First-principles data

compound, system, theory, remark, "free-surface segregation energy ΔE_seg^FS in MoSi2, relative to the solute on a substitutional bulk site, for the most stable site on either fracture surface (negative = segregation favored) [eV]"
Al substitutional for Si at the C11b MoSi2 (211) twin boundary, one solute atom per 0.85 nm², DFT (r2SCAN), not checked against measurements, 0.04